Computed values

[r²SCAN] Br4Hf2N4TiZr, 2D form, in-plane εxx = εyy = +1.5%: calculated band-gap energy = 1.67 eV
[HSE06@PBE] gamma-silver sulfide iodide: calculated band-gap energy = 1.31 eV; vs measured: Ag3SI (β, Pm-3m): optical gap = 1.11 eV (298 K, annealed, photoacoustic spectroscopy)